{"formula": "perovskite (CaTiO3)_8 containing 5 substitutional Hf at Ti positions", "case": "disorder modeled by one quasirandom supercell at zero stress", "xc": "LDA", "remark": "not checked against measurements", "energy relative to 0.375 perovskite CaTiO3 + 0.625 perovskite CaHfO3 [meV per formula unit]": 66.1}